Within CHGNet 0.3.0 (machine-learned potential), a 2D form of PdPtTa4S4Se8 is found to have a ΔE_mix vs. isostructural 2D PdTa2S2Se4 and 2D PtTa2S2Se4 of 1.180 meV per atom.